Task: estimate the r2SCAN+rVV10 shifted to the HSE06 gap result for KNaLiBr₃ [P2₁/m].
Answer: lowest photon energy with direct absorption coefficient α_dir ≥ 1 μm⁻¹ 5.59 eV, computed absorption onset relative to the band gap 0.05 eV, lowest photon energy with direct absorption coefficient α_dir ≥ 10 μm⁻¹ 6.63 eV, 589 nm absorption coefficient due to k-conserving transitions 0.00 per μm and maximum theoretical PV efficiency for a 0.5-micrometer-thick absorber (direct absorption only) 0.0 %

Q: What does r2SCAN shifted to the HSE06 gap + spin-orbit coupling give for YOI [P4/nmm]?
A: The lowest photon energy with direct absorption coefficient α_dir ≥ 1 μm⁻¹ is 4.85 eV, the computed absorption onset relative to the band gap is 0.66 eV, the lowest photon energy with direct absorption coefficient α_dir ≥ 10 μm⁻¹ is 5.16 eV, the 589 nm absorption coefficient due to k-conserving transitions is 0.00 per μm and the maximum theoretical PV efficiency for a 0.5-micrometer-thick absorber (direct absorption only) is 0.0 %.